Computed values

monoclinic potassium bisulfate (KHSO$_{4}$) (space group P2$_{1}$, no. 4); r2SCAN+rVV10; formation enthalpy -1.7 eV/atom; vs experiment: KHSO4 (Pbca): formation enthalpy = -1160.6 kJ/mol, or -1.7184 eV/atom (298.15 K)